Computed values

crystal, space group, case, functional, remark, result
NaHg3, Pm-3m, -, AM05, doubtful, average vF 12.80 10⁵ m/s
SnCuO2, P4mm, -, PBE+D3(BJ), -, average vF 3.172 10⁵ m/s; Hill shear modulus 15.97 GPa; Young's modulus (Voigt–Reuss–Hill average) 42.11 GPa; c11 141.3 GPa; c12 86.86 GPa; c13 27.44 GPa
InSbNAs, P3m1, same cell size and shape as InGaNAs, PBEsol, doubtful, average vF 5.997 10⁵ m/s
ordered Cd0.75Zn0.25, Pm-3m, -, TPSS, doubtful, average vF 12.99 10⁵ m/s